M-phase (P21/c) ZrO2 (111) film with 6 layers of metal ions and vacuum on both sides, unpassivated, 49 Å² cell containing 2 Al_Zr and 1 oxygen vacancy, dopants in the first cation layer at the surface | r2SCAN+rVV10 (remark: not checked against measurements) | dopant solution energy with corundum Al2O3 and monoclinic ZrO2 as reservoirs: 0.685 eV per Al | ΔE_vac(doped) − ΔE_vac(undoped) with ΔE_vac taken as dopant-side face minus far face: 0.28 eV
freestanding (110)-oriented rutile GeO2 (P42/mnm) film 6 cation layers thick, p(2×1), clean surfaces, 2 substitutional Al at Ge sites with 1 O vacancy per 36 Å² cell, dopants in the surface cation layer | one-shot HSE06 on r2SCAN+rVV10 orbitals and geometries (remark: not checked against measurements) | solution energy (taking up corundum and giving off rutile GeO2): 0.237 eV per Al
freestanding (110)-oriented rutile SnO2 (P42/mnm) film 6 cation layers thick, 2×1 cell with bare faces: 2 Al substituted for Sn, 1 V_O, 43 Å² cell, dopant layer = 2nd cation layer from the surface | LDA on r2SCAN+rVV10 geometries (remark: not checked against measurements) | solution energy (taking up corundum and giving off rutile SnO2): 1.230 eV per Al | ΔE_vac(doped) − ΔE_vac(undoped) with ΔE_vac taken as dopant-side face minus far face: 0.06 eV
wurtzite GaN (0001) slab model (space group P63mc, 7 cation layers, no substrate), 2×2 supercell, 3 OH⁻ added on the face P points toward and 3 H⁺ on the opposite face, 1 substitutional Al_Ga per 35 Å² in the outermost cation layer of the face P points toward | r2SCAN+rVV10 (remark: not checked against measurements) | solution energy (taking up wurtzite AlN and giving off wurtzite GaN): -0.473 eV per Al
slab model of the orthorhombic Pca21 HfO2 (010) surface (free-standing, 6 cation layers), polar axis c, 2×1 cell, bare, doped with 2 Al for Hf and 1 O vacancy per 53 Å² cell, dopants in the outermost cation layer at the face with the higher vacuum level before doping | one-shot HSE06 on r2SCAN+rVV10 orbitals and geometries (remark: not checked against measurements) | dopant solution energy with corundum Al2O3 and monoclinic HfO2 as reservoirs: 0.137 eV per Al
free-standing (0001) film of 6 cation layers cut from hexagonal (P-3m1) La2O3, 1 substitutional Al on La sites per 53 Å² cell, first cation layer, no adsorbates, 2×2 in-plane supercell, hkl relative to a 3.9 Å × 3.9 Å × 6.1 Å cell | r2SCAN+rVV10 (remark: not checked against measurements; includes a lasting rearrangement of the host) | solution energy (taking up corundum and giving off hexagonal La2O3): 1.219 eV per Al | ΔE_vac(doped) − ΔE_vac(undoped) with ΔE_vac taken as dopant-side face minus far face: -1.37 eV
suspended 6-cation-layer-thick TiO2 membrane cut parallel to the (101) plane of anatase (I41/amd), 2×1 cell with bare faces: 2 Al substituted for Ti, 1 V_O, 39 Å² cell, dopant layer = 2nd cation layer from the surface | r2SCAN+rVV10 (remark: not checked against measurements) | solution energy (taking up corundum and giving off rutile TiO2): 0.847 eV per Al | ΔE_vac(doped) − ΔE_vac(undoped) with ΔE_vac taken as dopant-side face minus far face: 0.13 eV